Simulation summary

When dichlorobis(cyclopentadienyl)hafnium adsorbed on a full inhibitor layer of acetic acid (bound by AcOH + OH* → C2H3O2* + H2O; 3.4 per nm²), less one molecule per cell, on a-SiO<sub>2</sub> with an OH site density of 4.1 sites/nm² (1.45 nm² slab cell, gas phase at 10 Pa) is calculated with transition-state theory on optB88-vdW//r2SCAN+rVV10 (remark: not checked against measurements; one patch of a glass that a learned potential made; the slab has a lower form; with estimated vibrations), the log10 θ<sub>eq</sub> of the intact molecule at 250 °C, neglecting reactions is -3.0.
We ran transition-state theory on optB88-vdW//r2SCAN+rVV10 on CF3COOH adsorbed on a-Si<sub>3</sub>N<sub>4</sub> with 4.3 NH<sub>2</sub>/nm² and 4.3 NH/nm² (1.16 nm² slab cell, gas phase at 10 Pa) (remark: not checked against measurements; one patch of a glass that a learned potential made; the slab has a lower form) and found that its log10 θ<sub>eq</sub> of the intact molecule at 250 °C, neglecting reactions is -4.2.
When MoO2Cl2 adsorbed on a full inhibitor layer of acetylacetone (enol) (bound by Hacac → C5H7O2* + ½ H2; 2.7 per nm²) on bare tungsten(110) (1.48 nm² slab cell, gas phase at 10 Pa) is calculated with transition-state theory on rev-vdW-DF2//r2SCAN+rVV10 (remark: not checked against measurements; it binds more strongly between the inhibitors; with estimated vibrations), the log10 θ<sub>eq</sub> of the intact molecule at 400 °C, neglecting reactions is -9.5.
We ran transition-state theory on rev-vdW-DF2//r2SCAN+rVV10 on tricarbonyl(trimethylenemethane)ruthenium adsorbed on a full inhibitor layer of trimethoxy(propyl)silane (bound by Si(nPr)(OMe)3 + H* → SiC5H13O2* + CH4O; 1.8 per nm²) on O-terminated TiN(111) with 1 ML O on the sites of the next N layer and H on 1/3 of the O atoms (1.62 nm² slab cell, gas phase at 10 Pa) (remark: not checked against measurements; with estimated vibrations) and found that its log10 θ<sub>eq</sub> of the intact molecule at 250 °C, neglecting reactions is -9.7.
We ran transition-state theory on r2SCAN+rVV10 on butyltrihydroxysilane adsorbed on bare copper(111) (0.88 nm² slab cell, gas phase at 10 Pa) (remark: crowded by its periodic images) and found that its log10 θ<sub>eq</sub> of the intact molecule at 250 °C, neglecting reactions is -3.6.
When bis(ethylcyclopentadienyl)ruthenium adsorbed on a full inhibitor layer of pivalic acid (bound by tBuCOOH → C5H9O2* + ½ H2; 3.8 per nm²), less one molecule per cell, on bare Ru(0001) (1.57 nm² cell, gas at 10 Pa) is calculated with transition-state theory on rev-vdW-DF2//r2SCAN+rVV10 (remark: not checked against measurements; the inhibitors move aside, over an unknown barrier; with estimated vibrations), the log10 θ<sub>eq</sub> of the intact molecule at 250 °C, neglecting reactions is -10.3.
When bis(ethylcyclopentadienyl)ruthenium adsorbed on a full inhibitor layer of (dimethylamino)trimethylsilane (bound by SiMe3(NMe2) + H* → SiC3H9* + C2H7N; 2.5 per nm²), less one molecule per cell, on amorphous HfO2 with 6.7 OH per nm² (1.19 nm² cell, gas at 10 Pa) is calculated with transition-state theory on optB88-vdW//r2SCAN+rVV10 (remark: not checked against measurements; one patch of a glass that a learned potential made; with estimated vibrations), the log10 θ<sub>eq</sub> of the intact molecule at 250 °C, neglecting reactions is -2.5.
We ran transition-state theory on r2SCAN+rVV10 on isopropoxodimethylaluminium adsorbed on a full inhibitor layer of bis(dimethylamino)dimethylsilane (bound by SiMe2(NMe2)2 + H* → SiC4H12N* + C2H7N; 1.8 per nm²), less one molecule per cell, on a-Al<sub>2</sub>O<sub>3</sub> with an OH site density of 7.2 sites/nm² (1.11 nm² slab cell, gas phase at 10 Pa) (remark: not checked against measurements; one patch of a glass that a learned potential made; the slab has a lower form; with estimated vibrations) and found that its log10 θ<sub>eq</sub> of the intact molecule at 250 °C, neglecting reactions is 0.0.